O hopping along O-Si⁴⁺-O in amorphous SiO2, model D (around 40: Si-O-Si 123° and 128°)
functional: HSE06 (CP2K, on relaxed structures)
energy change in the hop: 1.31 eV
migration barrier: 2.71 eV

As for Si in plane 5 (site 1, with 1 Ge and 3 Si as neighbours) at a contact of amorphous Ti0.33(Si,Ge)0.67 on Si0.5Ge0.5, sample 4
functional: r²SCAN (our DFT code, unrelaxed)
segregation energy from the bulk: -0.0882 eV
shift of the electron barrier: -0.737 eV

interstitial S in the amorphous film of an a-Ti0.50(Si,Ge)0.50/Si0.5Ge0.5 contact (site 1, 3 Ge and 2 Si neighbors, sample 1)
functional: PET-MAD (a learned potential, unrelaxed)
segregation energy from the bulk: 1.18 eV

O adsorbed on monolayer Zn on Ir(111)
functional: r²SCAN (VASP)
O adsorption energy at 1/4 ML: -2.12 eV
O adsorption energy from 1/4 to 1/2 ML: -1.62 eV
O adsorption energy from 1/2 to 1 ML: 0.481 eV
change in work function at 1/4 ML: 0.68 eV
upright O vibration at 1/4 ML: 431 cm⁻¹

O* on strained Ni(111) (ε = +7%)
functional: PET-MAD (a learned potential)
O adsorption energy at 1/4 ML: -3.86 eV
O adsorption energy from 1/4 to 1/2 ML: -3.23 eV
O adsorption energy from 1/2 to 1 ML: -1.83 eV
upright O vibration at 1/4 ML: 469 cm⁻¹

a Σ5(310) grain boundary in Mo with S in hole 3
functional: LDA (SIESTA, on a learned potential's structure, single-ζ)
specific resistance: 1.191 fΩ m²

a-Ti0.50Si0.50/Si interface model 9 with B_Si in plane 4 (site 1, 4 Si in the first shell)
functional: r²SCAN (VASP, relaxed)
segregation energy from the bulk: -0.984 eV
shift of the electron barrier: 0.530 eV
volume added by the dopant: -12.5 Å³

a Σ11(113) grain boundary in Cu with C in hole 1 and C in hole 2
functional: PET-MAD (a learned potential)
segregation energy per defect: 0.321 eV
boundary energy: 1.32 J/m²
excess volume: 1.19 Å

O-segregated Σ11(113) GB of Cu (3× cell, interstitial position 1)
functional: PET-MAD (a learned potential)
segregation energy per defect: -0.675 eV
boundary energy: 0.00298 J/m²
excess volume: 0.307 Å

As for Si in plane 4 (site 2, with 4 Si as neighbours) at a contact of amorphous Co0.50Si0.50 on Si, sample 2
functional: a tunnelling model on HSE06 + SOC
log10 of the contact resistivity in Ω cm²: -9.40

a-Ti0.50Si0.50/Si interface model 14 with Sb_Si in plane 5 (site 4, 4 Si in the first shell)
functional: PET-MAD (a learned potential, unrelaxed)
segregation energy from the bulk: -0.216 eV

a (11-23) grain boundary in Ru with S in hole 2
functional: PET-MAD (a learned potential)
segregation energy per defect: -1.81 eV
boundary energy: 0.573 J/m²
excess volume: 0.579 Å

Si⁰ → Si²⁺ → O hop of Se in Si(001)/SiO2 interface model B (entry 30, d_Si-Si = 2.37 Å, θ_Si-O-Si = 143°, strain ε = +1.0%, q = +1)
functional: PET-MAD (a learned potential)
energy change in the hop: 1.83 eV
migration barrier: 2.32 eV

a-Ti0.50Si0.50/Si interface model 14 with Se_Si in plane 3 (site 4, 4 Si in the first shell)
functional: PET-MAD (a learned potential, unrelaxed)
segregation energy from the bulk: -0.946 eV

Mo Σ3(111) grain boundary with C at interstitial site 1 (3-fold supercell)
functional: r²SCAN
segregation energy per defect: -2.42 eV
boundary energy: 1.31 J/m²
excess volume: 0.347 Å
specific resistance: 0.7812 fΩ m²

Σ13(510) GB of Mo (V_Mo at the tightly packed site)
functional: r²SCAN
segregation energy per defect: -2.94 eV
boundary energy: 2.01 J/m²
excess volume: 0.218 Å
specific resistance: 0.5854 fΩ m²